[r2SCAN+rVV10] CsRh6Te2 (P4/mmm): bulk modulus = 73 GPa
[ab initio molecular dynamics (r2SCAN, at a learned potential's melting point)] Ba3Pt7Au8 (P-62m), temperature: melting, phases: both: volume of the crystal at the calculated melting point, by ab initio dynamics = 21.75 Å³ per atom